Calculated properties

crystal & symmetry & system & method & remark & result \\
\hline
Al6C3N2 & R-3m & rhenium dopant on an aluminum site (Re_Al) (next to 1 N), site fraction 1/24 & hybrid DFT (HSE06) & doubtful: it includes the strain energy of another functional's geometry & substitution energy 4.34 eV \\
Ac2O3 & P-3m1 & - & hybrid DFT (HSE06) & - & theoretical largest spacing between adjacent energy levels near the Fermi level 4.967 eV; theoretical energy gap between occupied and unoccupied states 4.967 eV \\
AgInSn & P2/m & - & DFT (r2SCAN) & - & minimum nearest-neighbour distance 2.973 Å \\
dinickel germanide & P6_3/mmc & molybdenum dopant on a germanium site (Mo_Ge), doped with 16.7% molybdenum & DFT (LDA) & - & density of states within about 0.4 eV of the Fermi energy 0.651 states/eV per atom \\
Ta2Mo2C3 & P-1 & neutral tantalum vacancy (V_Ta), 28-atom supercell, elemental reference states & DFT (r2SCAN) & - & formation enthalpy 3.41 eV \\
Y2NiGe2 & C2/m & - & PET-OMat-S (machine-learned potential) & - & θ_D^el 350.9 K \\
FeCoGaSi & F-43m & neutral gallium vacancy (V_Ga), 32-atom supercell, elemental reference states & WC & doubtful: it includes the strain energy of another functional's geometry & formation enthalpy 0.74 eV \\
MnAl6Si2 & P-62m & (10-10) surface, 5.9 Å film & hybrid DFT (HSE06) & doubtful: it includes the strain energy of another functional's geometry & specific surface energy 0.81 J m⁻² \\
W2FeB2 & P4/mbm & selenium dopant on a boron site (Se_B), site fraction 1/12 & DFT (r2SCAN) & - & substitution energy 5.42 eV \\
Mg2LaAs2 & - & film, in (10-11) orientation,, thickness: approx. 10 Å, indexing: ordered cell, substitution: Sb for outermost As & DFT (PBEsol) & - & density of states within about 0.2 eV of the Fermi energy 0.510 states/eV per atom \\
PdAuIn2 & Fm-3m & - & DFT (r2SCAN) & - & E_form -0.32 eV atom⁻¹ \\
NbW2Mo2S10 & Cm & two-dimensional crystal, 2-layer slab & r²SCAN+D3(BJ) & - & cleavage energy 0.51 J m⁻² \\